We ran PET-OMAD-S (machine-learned potential) on HfCoNiSi3 (space group R3m) (-1% biaxial strain in the (0001) plane) and found that its lowest Γ-point phonon frequency excluding acoustic modes (imaginary reported as negative) is 118.5 cm-1.

We ran DFT-HSE06 on AgCd₂InS₄ (space group I4̄2m, No. 121) (at 6 GPa) and found that its lowest Γ-point phonon frequency excluding acoustic modes (imaginary reported as negative) is 31.15 cm-1.

When VRh (space group Cmmm) (+0.8% uniaxial strain along [001]) is calculated with DFT-HSE06, the lowest Γ-point phonon frequency excluding acoustic modes (imaginary reported as negative) is 154.3 cm-1.

We ran HSE06+D3(BJ) on SiTe (space group Cmc2₁, No. 36) (biaxial ε∥ = -2%, (010) plane) and found that its lowest Γ-point phonon frequency excluding acoustic modes (imaginary reported as negative) is 62.85 cm-1.

When ilmenite-type LiNbO₃ (space group R3̄, No. 148) (+2% equibiaxial strain in (112̄0), other strain components zero) is calculated with DFT-PBEsol, the lowest Γ-point phonon frequency excluding acoustic modes (imaginary reported as negative) is 128.2 cm-1.

We ran PET-OMat-S (machine-learned potential) on MgCd₄S₃Te₂ (space group I4̄m2, No. 119) and found that its lowest Γ-point phonon frequency excluding acoustic modes (imaginary reported as negative) is 33.92 cm-1, its κl,avg (300 K) is 4.879 W/m·K, its κL perpendicular to c at 300 K is 5.800 W/m·K and its directionally averaged lattice thermal conductivity at 300 K without isotope scattering is 4.986 W/m·K.

We ran HSE12s on Co2AlGe (space group P4/mmm) (on the lattice of Co2AlSi) and found that its lowest Γ-point phonon frequency excluding acoustic modes (imaginary reported as negative) is 199.4 cm-1.

We ran SevenNet-l3i5 (machine-learned potential) on Mg₃Ti₂ (space group R3̄m, No. 166) (same cell size and shape as Mg₃Hf₂) and found that its lowest Γ-point phonon frequency excluding acoustic modes (imaginary reported as negative) is 50.99 cm-1.

When RuCuP (space group F-43m) (on the lattice of RuPdP) is calculated with DFT-r2SCAN, the lowest Γ-point phonon frequency excluding acoustic modes (imaginary reported as negative) is 182.1 cm-1.

When In₄S₄TeSe (space group Imm2, No. 44) ([010]–[001] shear strain: +4.5%) is calculated with DFT-PBEsol, the lowest Γ-point phonon frequency excluding acoustic modes (imaginary reported as negative) is 32.13 cm-1, the average high-frequency dielectric constant is 5.648 and the static refractive index n(0) averaged over directions is 2.377.

We ran DFT-r2SCAN on CuHfN₂ (space group I4₁/amd, No. 141) and found that its lowest Γ-point phonon frequency excluding acoustic modes (imaginary reported as negative) is 97.04 cm-1.

We ran PET-OMat-S (machine-learned potential) on Al2TeS (space group R3m) (remark: doubtful: it relaxed to a cell whose proportions differ from the given one's by over 8%) and found that its lowest Γ-point phonon frequency excluding acoustic modes (imaginary reported as negative) is 71.53 cm-1.